Computed values

Sn3Se4 (C2/m), (001) surface, 6.2 Å film; PBEsol; IP: 4.80 eV
CaSc2Cu9 (C2/m); r2SCAN; lattice parameter a: 8.701 angstrom; b-axis length: 5.024 angstrom; c-axis lattice parameter: 8.566 angstrom
Zr₅CaN₆(010) slab (C2/m, no. 12), d_slab = 4.9 Å; HSE06 (remark: doubtful); E_vac − EF: 2.83 eV
WTa₈(100) slab (I4/mmm, no. 139), d_slab = 19.6 Å; r²SCAN+SOC; density of electronic states g(E) within roughly 0.2 eV on either side of the Fermi level: 0.951 states/eV per atom